DFT results

DFT (PBEsol) gives a neutral H interstitial in PdZn2F6 in P-31m (27-atom cell) (remark: doubtful: a missing or small moment may come from starting with too little spin, or none) a density of states within about 0.4 eV of the Fermi level of 0.547 states/eV per atom.